Calculated properties

Compound  Space group  Case  Functional  Remark  Result
romarchite (SnO)  -  Te-for-Sn substitution, substituted fraction x = 1/16  mBEEF  doubtful: it includes the strain energy of another functional's geometry  substitution energy 3.10 eV
CdBiO3  No. 146  -  LDA  -  bulk modulus 117 GPa